When molybdenum monoarsenide(110) [I41md, tetragonal] (8.2 Å film) is calculated with DFT-PBEsol, the average distance from each atom to its closest neighbor is 2.467 Å, the separation of the film's two opposite outermost atomic planes is 7.220 Å and the minimum nearest-neighbour distance is 2.382 Å.